Computed values

A (001)-oriented surface of Y2Ta2C3 (yttrium tantalum carbide) (space group C2/m) (5.4 Å slab) was studied in DFT-r2SCAN, where its mean nearest-neighbour (NN) spacing equals 2.196 Å, its slab thickness between the outermost nuclei equals 3.426 Å and its minimum nearest-neighbour distance equals 2.041 Å.

Within DFT-r2SCAN, a (100)-oriented surface of Sr-Ni compound Sr2Ni3 (space group Immm) (4.2 Å slab) is found to have a mean nearest-neighbour (NN) spacing of 2.546 Å, a slab thickness between the outermost nuclei of 2.784 Å and a minimum nearest-neighbour distance of 2.211 Å.

the TlGeI3 (010) surface (space group Pnma) (6.5 Å slab) was studied in DFT-HSE06, where its mean nearest-neighbour (NN) spacing equals 2.905 Å, its slab thickness between the outermost nuclei equals 7.495 Å and its minimum nearest-neighbour distance equals 2.641 Å.

Within DFT-r2SCAN, the (010) surface of FePtCu (space group Imm2) (9.1 Å film) is found to have a mean nearest-neighbour (NN) spacing of 2.573 Å, a slab thickness between the outermost nuclei of 7.254 Å and a minimum nearest-neighbour distance of 2.532 Å.

A (10-10)-oriented surface of Ca-Pt-Al-Sn compound Ca3PtAl3Sn2 (space group P-62m) (12.5 Å slab) was studied in DFT-r2SCAN, where its mean nearest-neighbour (NN) spacing equals 2.820 Å, its slab thickness between the outermost nuclei equals 11.41 Å and its minimum nearest-neighbour distance equals 2.649 Å.

Within DFT-HSE06, the strontium carbonate (010) surface (space group P2_1/m) (10.1 Å slab) is found to have a mean nearest-neighbour (NN) spacing of 1.521 Å, a slab thickness between the outermost nuclei of 9.589 Å and a minimum nearest-neighbour distance of 1.262 Å.

A film, in (101) orientation, of Ru-Pt-Al compound Ru2PtAl3 (parent-cubic {310} orientation, thickness of about 11 Å, with replacement of the outermost aluminum by copper) was studied in DFT-PBEsol, where its mean nearest-neighbour (NN) spacing equals 2.528 Å, its thickness excluding van der Waals radii equals 10.16 Å and its distance from a substituted site to the nearest host atom in the film equals 2.497 Å.

A (001)-oriented surface of Co-Pt compound CoPt2 (space group Cmcm) (3.8 Å slab) was studied in DFT-PBEsol, where its mean nearest-neighbour (NN) spacing equals 2.489 Å, its slab thickness between the outermost nuclei equals 1.898 Å and its minimum nearest-neighbour distance equals 2.385 Å.

A (10-10)-oriented surface of Ti-Pt-Ga compound TiPt2Ga (space group P6_3/mmc) (10.9 Å slab) was studied in DFT-r2SCAN, where its mean nearest-neighbour (NN) spacing equals 2.541 Å, its slab thickness between the outermost nuclei equals 9.479 Å and its minimum nearest-neighbour distance equals 2.485 Å.

Within DFT-r2SCAN, a (001)-oriented surface of Hf2TaGe6 (hafnium tantalum germanide) (space group C222) (20.7 Å slab) is found to have a mean nearest-neighbour (NN) spacing of 2.702 Å, a slab thickness between the outermost nuclei of 18.52 Å and a minimum nearest-neighbour distance of 2.679 Å.

The (11-20) surface of HgGa4Sb4Te (space group R3m) (6.5 Å film) was studied in DFT-HSE06, where its mean nearest-neighbour (NN) spacing equals 2.651 Å, its slab thickness between the outermost nuclei equals 4.983 Å and its minimum nearest-neighbour distance equals 2.574 Å.

Within DFT-r2SCAN, a (010)-oriented surface of La2Cu2O5 (lanthanum copper oxide) (space group Pbam) (15.6 Å slab) is found to have a mean nearest-neighbour (NN) spacing of 2.024 Å, a slab thickness between the outermost nuclei of 14.72 Å and a minimum nearest-neighbour distance of 1.892 Å.

Within DFT-r2SCAN, a (100)-oriented surface of W-Pd compound WPd3 (space group I4/mmm) (5.8 Å slab) is found to have a mean nearest-neighbour (NN) spacing of 2.659 Å, a slab thickness between the outermost nuclei of 3.938 Å and a minimum nearest-neighbour distance of 2.630 Å.

Within DFT-r2SCAN, the (010) surface of K2Cd3SnP4 (space group Cm) (8.6 Å film) is found to have a mean nearest-neighbour (NN) spacing of 2.667 Å, a slab thickness between the outermost nuclei of 6.961 Å and a minimum nearest-neighbour distance of 2.462 Å.

the IrPTe (010) surface (space group Pca2_1) (12.1 Å slab) was studied in DFT-HSE06, where its mean nearest-neighbour (NN) spacing equals 2.388 Å, its slab thickness between the outermost nuclei equals 10.60 Å and its minimum nearest-neighbour distance equals 2.268 Å.

The (11-20) surface of BaCaS2 (space group P63/mmc) (10.4 Å film) was studied in DFT-HSE06, where its mean nearest-neighbour (NN) spacing equals 2.824 Å, its slab thickness between the outermost nuclei equals 8.748 Å and its minimum nearest-neighbour distance equals 2.711 Å.